DFT results

cubic ScAl3 (Pm-3m), gallium on an aluminum site at a coherent twin boundary (CTB) on (111), a mirror twin, relative to its site in the bulk / RPBE on rescaled r2SCAN geometries (VASP) (remark: not checked against measurements) / segregation energy at a site with 8 aluminum and 4 scandium neighbours, 0.0 Å from the fault centre: -0.028 eV / segregation energy at a site with 8 aluminum and 4 scandium neighbours, 2.3 Å from the fault centre: 0.020 eV